DFT results

When CsHgSbSe2S (space group Cmc21) is calculated with LDA (remark: doubtful: the cell and its end members may not have kept one structure), the energy of mixing from CsHgSbSe3 and CsHgSbS3 in the Cmc21 structure is 9.644 meV/atom.

When Cs2Hg2Sb2Se3S3 (space group Cm) is calculated with LAK (remark: doubtful: it includes the strain energy of another functional's geometry), the energy of mixing from CsHgSbSe3 and CsHgSbS3 in the Cmc21 structure is 21.62 meV/atom.